Computed values

orthorhombic InMg$_5$Sn$_6$ in Immm | DFT (r2SCAN) | states at the Fermi level per eV per atom of its element (In 5s) 0.15 | states at the Fermi level per eV per atom of its element (In 5p) 0.23 | states at the Fermi level per eV per atom of its element (Sn 5s) 0.070 | states at the Fermi level per eV per atom of its element (Sn 5p) 0.41
cubic In$_3$S$_3$Se in I$\bar{4}$3m | DFT (r2SCAN) | interband ε2 (0.5 eV) 12 | interband ε2 (0.75 eV) 4.8 | interband ε2 (1 eV) 1.4 | interband ε2 (1.25 eV) 0.71 | interband ε2 (1.5 eV) 0.55 | interband ε2 (2 eV) 0.61
monoclinic C$_5$H$_5$AgO$_4$ in P2$_1$ | r2SCAN+rVV10 | bulk over shear modulus 3.22 | longitudinal sound speed 3.04 km/s | transverse sound speed 1.42 km/s | mean sound speed 1.60 km/s | Debye temperature 223 K | minimum lattice thermal conductivity 0.72 W/(m K)
monoclinic CaPZn in C2/m | DFT (r2SCAN) | elastic constant (C11) 148 GPa | elastic constant (C12) 24.5 GPa | elastic constant (C13) 40.5 GPa | elastic constant (C22) 112 GPa | elastic constant (C23) 47.4 GPa | elastic constant (C33) 83.9 GPa
C14 Laves phase Fe$_2$Nb | DFT (r2SCAN) | plasma frequency 2.75 eV | rms Fermi velocity 2.18 ×10⁵ m/s | resistivity times mean free path 15.7 ×10⁻¹⁶ Ω m² | lowest plasma frequency 2.64 eV | highest plasma frequency 2.80 eV | resistivity times mean free path along best axis 15.4 ×10⁻¹⁶ Ω m²
monoclinic BK$_2$LiO$_3$ in C2 | DFT (r2SCAN) | bulk over shear modulus 2.43 | longitudinal sound speed 5.49 km/s | transverse sound speed 2.83 km/s | mean sound speed 3.16 km/s | Debye temperature 396 K | minimum lattice thermal conductivity 1.1 W/(m K)
monoclinic Br$_4$KLiSr in P2$_1$/m | r2SCAN+rVV10 | mean Bader charge (K) 0.86 e | mean Bader charge (Li) 0.88 e | mean Bader charge (Sr) 1.60 e | mean Bader charge (Br) -0.84 e
triclinic RbSSbSe in P$\bar{1}$ | r2SCAN+rVV10 | field gradient Vzz (Rb) 3.35 ×10²¹ V/m² | field gradient's asymmetry (Rb) 0.12 | quadrupole coupling size (Rb) 10.8 MHz | highest NQR line (Rb) 5.42 MHz | field gradient Vzz (Sb) -23.9 ×10²¹ V/m² | field gradient's asymmetry (Sb) 0.73